formula & symmetry & case & method & remark & result \\
\hline
KBiHf$_2$O$_6$ & Pmm2 & -1.5% axial strain in the [010] direction & r²SCAN & doubtful & directionally averaged hole effective mass (harmonic mean) 1.706 m0 \\
SnSi4C5 & I-4m2 & +1.5% biaxial strain in the (100) plane, other dimensions held & GFN1-xTB (tight binding) & - & directionally averaged hole effective mass (harmonic mean) 0.797 m0; strain-induced change in total energy 7.623 meV atom⁻¹; average of the two in-plane principal stresses (tension taken as positive) 6.791 GPa \\
GaAlN$_2$ & P3m1 & under biaxial strain of -2% in the (0001) plane & PBE+D3(BJ) & - & directionally averaged hole effective mass (harmonic mean) 0.599 m0 \\
chalcopyrite ZnSiAs2 & I-42d & - & PBE & - & directionally averaged hole effective mass (harmonic mean) 0.130 m0 \\
Al$_2$SeS & Pmn2$_1$ & - & PBE & - & directionally averaged hole effective mass (harmonic mean) 0.997 m0; modulus of rigidity (Hill average) 17.85 GPa; Hill-averaged Young's modulus 45.57 GPa; Poisson's ratio (Hill) 0.277; polycrystalline longitudinal elastic wave velocity v$_l$ 4.629 km s⁻¹ \\
MnZn$_4$S$_5$ & P6$_3$mc & - & PBE & - & directionally averaged hole effective mass (harmonic mean) 0.691 m0; maximum local spin moment 4.194 μB; energy per atom referenced to the P3m1-ordered phase with 20% unlike pairs -0.382 meV atom⁻¹ \\
InCrBr3 & P21/c & -1% biaxial strain in the (001) plane & rev-vdW-DF2 & doubtful: the gap is so narrow that the bands may be inverted & directionally averaged hole effective mass (harmonic mean) 1.515 m0 \\
Zn$_3$InAlO$_6$ & R3m & +1.5% axial strain in the [11$\bar{2}$0] direction & PBE & - & directionally averaged hole effective mass (harmonic mean) 1.045 m0; strain-induced change in total energy 1.128 meV atom⁻¹; uniaxial stress (tension positive) 2.115 GPa \\
SnWO5 & Pm & - & TPSS & doubtful & directionally averaged hole effective mass (harmonic mean) 2.132 m0 \\
MgSc$_2$GeO$_6$ & P2$_1$/c & under an applied pressure of 5 GPa & PBEsol & doubtful & directionally averaged hole effective mass (harmonic mean) 1.216 m0 \\
Na2PtO2 & Immm & -2.4% biaxial strain in the (001) plane & PBE & - & directionally averaged hole effective mass (harmonic mean) 2.267 m0; strain-induced change in total energy 8.847 meV atom⁻¹; average of the two in-plane principal stresses (tension taken as positive) -4.056 GPa \\
tetragonal BiOBr & P4/nmm & +2.4% biaxial strain in the (001) plane & PBE+D3(BJ) & - & directionally averaged hole effective mass (harmonic mean) 1.298 m0; strain-induced change in total energy 9.416 meV atom⁻¹; average of the two in-plane principal stresses (tension taken as positive) 2.955 GPa \\
Pb2SnO4 & P42/mbc & at 6 GPa & PBE & - & directionally averaged hole effective mass (harmonic mean) 1.070 m0 \\
WCrO$_6$ & P2$_1$/m & - & LDA & - & directionally averaged hole effective mass (harmonic mean) 1.682 m0 \\
orthorhombic BTO & - & - & PBEsol & doubtful & directionally averaged hole effective mass (harmonic mean) 1.150 m0 \\
Cu$_2$ScAlO$_4$ & C2/m & uniaxial strain ∥ [010]: +1%, transverse dimensions constant & PBEsol & doubtful & directionally averaged hole effective mass (harmonic mean) 5.128 m0 \\